First-principles data

| crystal | system | method | remark | Gibbs free energy of reaction at 25 °C [kJ/mol] |
|---|---|---|---|---|
| aqueous reaction C2H8O2Si2 (SMILES C[Si]1(C)O[SiH2]O1) + HF → SiF(CH3)2(OSiH2OH) | undissociated molecules at 1 mol/L in pure water, no explicit solvent | ωB97M-V/C-PCM//B3LYP-D4 | checked against only a few measurements | -120.4 |
| reaction of H3PO4 with Si(SiH3)3(NHSiH3) in aqueous solution to form SiH3(NH2) and Si(SiH3)3(OP(O)(OH)2) | undissociated molecules at 1 mol/L in pure water, no explicit solvent | LC-ωPBE-D3(BJ)/SMD//B3LYP-D4 | checked against only a few measurements | -23.9 |
| aqueous-solution reaction CH3C(O)OOH + Si(OH)3(Si(GeH3)(SiH3)2) ⇌ CH3COOH + Si(OH)3(OSi(GeH3)(SiH3)2), read left to right | undissociated molecules at 1 mol/L in pure water, no explicit solvent | ωB97M-V/C-PCM//B3LYP-D4 | checked against only a few measurements | -513.2 |
| conversion of HF and GeH2F(SiH3) to GeH2F2 and SiH4 in an aqueous medium | undissociated molecules at 1 mol/L in pure water, no explicit solvent | PBE0-D3(BJ)/SMD//B3LYP-D4 | checked against only a few measurements; the continuum hydrates HF too weakly | -44.1 |
| conversion of SiF3(SiH2CH3) and H2O to SiH3(CH3) and SiF3(OH) in an aqueous medium | undissociated molecules at 1 mol/L in pure water, no explicit solvent | LC-ωPBE-D3(BJ)/SMD//B3LYP-D4 | checked against only a few measurements | -104.7 |
| conversion of HF and Si(OH)(GeH3)2(SiH3) to SiF(OH)(GeH3)(SiH3) and GeH4 in an aqueous medium | undissociated molecules at 1 mol/L in pure water, no explicit solvent | LC-ωPBE-D3(BJ)/SMD//B3LYP-D4 | checked against only a few measurements; the continuum hydrates HF too weakly | -107.9 |
| aqueous-phase reaction between NH3 and Hf(OH)3(OHf(OH)3) producing Hf(OH)3(NH2) and Hf(OH)4 | undissociated molecules at 1 mol/L in pure water, no explicit solvent | r2SCAN-D4/SMD//B3LYP-D4 | checked against only a few measurements | 79.5 |
| conversion of Si(NH2)(OSiH3)2(NHSiH3) and H2O2 to SiH3(NH2) and Si(NH2)(OOH)(OSiH3)2 in an aqueous medium | undissociated molecules at 1 mol/L in pure water, no explicit solvent | r2SCAN-D4/SMD//B3LYP-D4 | checked against only a few measurements | -20.2 |